As measured, unstrained TiO2 (anatase, I41/amd) has an electron mass of 1 m_e (single crystal). According to LDA+U, TiO2 in P42/nmc (on the lattice of HfO2) has a me* of 0.82 m_0. At the vdW-DF level, BiAlO3 in R3m (remark: doubtful: it includes the strain energy of another functional's geometry) shows an E_form of -1.58 eV atom⁻¹. According to WC, ScGdO3 in P3m1 has a highest spin magnetic moment among all atomic sites of 6.872 μ_B. At the GGA-PBEsol level, Sc2Cu2S3Se in C2 (1 GPa) shows a computed minimum direct band gap of 1.290 eV.